Within r2SCAN molecular dynamics, the recoil ejection of Mg from the surface of fluorinated MgO(111), with 13.1 bridging F per nm² (kick along the outward normal to the Mg atom, which has 3 Mg-O and 3 Mg-F bonds to the surface and lies 0.96 Å below the highest atom, 0.91 nm² cell at 0 K, one trajectory after a recoil of 16.58 eV) is found to have a highest force resisting the escape of Mg from the surface of 5.10 eV/Å, an outward z-displacement of Mg at max. force of 2.87 Å, an off-normal flight angle at the point of Mg escape of 0 deg, a surface-parallel component of the Mg kinetic energy at escape of 0.00 eV, a kinetic energy Ek of the slab as the magnesium atom comes free of the surface of 2.34 eV and a largest slab-atom displacement at the moment the ejected Mg comes clear of 0.62 Å.